(2×1) Si(100) with one fluorine atom chemisorbed on each atom of the surface dimers, etch step (*Si)SiF3 + H2O(g) → *SiH + SiF3(OH)(g) (H2O breaking the last Si-Si back bond; once the site has reacted with 2 F2), cell area 1.18 nm² by r2SCAN+rVV10 (remark: may include the relief of strain in an etched pit) → Si–H distance of the newly created bond at the product geometry 1.48 Å
Si0.5Ge0.5(100)-(2×1) with its dimer atoms each bearing one F, etch step (*Si)GeF3 + HF(g) → *SiH + GeF4(g) (HF breaking the last Ge-Si back bond; once the site has reacted with 2 F2), reactant-state bonds at one Ge centre: r(Ge–F) = 1.70/1.74/1.75 Å, r(Ge–Si) = 2.38 Å, cell area = 1.22 nm² by r2SCAN+rVV10 (remark: one random arrangement of the alloy) → equilibrium length of the newly formed Si-H bond in the optimized product structure 1.48 Å